First-principles data

| Formula | Space group | System | Functional | Remark | Result | observed |
|---|---|---|---|---|---|---|
| rhombohedral Sr4IrO6 | No. 167 | - | MS0 | - | max. atomic spin moment m_s 0.620 Bohr magnetons | - |
| Ca2AgIn5 | I4/mmm | - | DFT-r2SCAN | - | lattice parameter a 6.510 Å; cell length c 9.326 Å | - |
| beta-CuCNS | No. 186 | copper-site rhodium, sublattice concentration 1/8 | DFT-PBEsol | - | substitution energy E_sub 1.68 eV | - |
| cubic TaRuFeAl | No. 216 | neutral iron vacancy defect, supercell of 32 atoms | PBEsol+DMFT | - | long-time d-shell moment in the paramagnet (maximum over sites) 0.193 Bohr magnetons; max. d-shell μ_inst 1.685 Bohr magnetons | - |
| rhombohedral NiTiO3 | No. 161 | nickel-site copper, sublattice concentration 1/8 | TPSSh | not the ground state | calculated widest DOS gap near the Fermi level E_F 1.655 eV; calculated energy separation between the highest filled and lowest empty states 0.000 eV; total spin moment per cell 15 Bohr magnetons; max. atomic spin moment m_s 1.639 Bohr magnetons | - |
| rhombohedral Sc8CAs3S3 | No. 166 | arsenic-site phosphorus, sublattice concentration 1/6 | DFT-PBEsol | - | electronic density of states near the Fermi level (within about 0.4 eV) 0.510 states/eV per atom | - |
| Co2AlSi2 | P-3m1 | - | vdW-DF-C09 | - | electronic density of states near the Fermi level (within about 0.4 eV) 0.334 states/eV per atom | - |
| MnBiSe2Br | - | (001) film, about 13 Å thick, with As for the outermost Bi | DFT-HSE06 | - | max. atomic spin moment m_s 4.542 Bohr magnetons | - |
| tetragonal Ti2CoPd | No. 123 | - | EAM (force field) | - | compression modulus 136 GPa | - |
| tetragonal Ba2CuSi2O7 | No. 113 | - | r2SCAN+D3(BJ) | - | max. atomic spin moment m_s 0.700 Bohr magnetons | - |
| monoclinic Lu2GeSiO7 | No. 8 | neutral oxygen vacancy defect (site 1 of 5), pure-element reservoirs, 33-atom supercell | DFT-PBEsol | - | ΔE_f 3.97 eV | - |
| NaLiBa2Nb4O12 | I4/mmm | - | vdW-DF-C09 | - | electronic density of states near the Fermi level (within about 0.4 eV) 0.174 states/eV per atom | - |
| HfTa2Sn | P21/m | - | BLYP | - | electronic density of states near the Fermi level (within about 0.4 eV) 0.770 states/eV per atom | - |
| Pt2Ni3Sn4 | P3m1 | (11-20) surface, 8.3 Å film | DFT-HSE06 | - | electronic density of states near the Fermi level (within about 0.2 eV) 0.430 states/eV per atom | - |
| orthorhombic Fe3PtPd2 | No. 65 | - | DFT-PBEsol | - | lattice parameter a 3.785 Å; cell parameter along the b axis 11.34 Å; cell length c 3.709 Å | - |
| orthorhombic RuB2 | No. 59 | ruthenium-site antimony, sublattice concentration 1/8 | AM05 | - | electronic density of states near the Fermi level (within about 0.4 eV) 0.326 states/eV per atom | - |
| Zr4AuIn3 | P4/mmm | neutral Au-on-In antisite (site 1 of 2), 32-atom cell, from the pure elements | r2SCAN+SOC | - | ΔE_f -0.14 eV | - |
| orthorhombic LaIrAl | No. 62 | neutral iridium vacancy defect, supercell of 24 atoms | r2SCAN+SOC | - | electronic density of states near the Fermi level (within about 0.4 eV) 0.574 states/eV per atom | - |
| cubic YCu7O12 | No. 204 | neutral interstitial oxygen, pure-element reservoirs, 40-atom supercell | DFT-r2SCAN | - | ΔE_f 2.57 eV | - |
| rhombohedral Ba2AgSi | No. 160 | - | DFT-PBEsol | - | electronic density of states near the Fermi level (within about 0.2 eV) 0.680 states/eV per atom; Fermi velocity averaged over the Fermi surface 2.643 10⁵ m/s; Voigt–Reuss–Hill shear modulus 7.63 GPa; Hill-averaged Young's modulus 19.64 GPa; c11 49.70 GPa; c12 9.21 GPa | - |
| tetragonal MnPd2Au | No. 123 | - | DFT-PBEsol | - | heat of formation -0.22 eV/atom | - |
| hexagonal SrO (10-11) surface | No. 194 | 14.9 Å thick film | DFT-HSE06 | - | calculated lowest direct bandgap 3.134 eV | bulk SrO (phase not stated): smallest direct gap = 5.79 eV (2 K, at X) |
| tetragonal ZrSiO4 | No. 141 | zirconium-site gallium, sublattice concentration 1/6 | DFT-r2SCAN | - | substitution energy E_sub 9.54 eV | - |
| cubic Cd4Al6O12S | No. 217 | neutral oxygen vacancy defect, pure-element reservoirs, 46-atom supercell | DFT-PBEsol | - | ΔE_f 5.30 eV | - |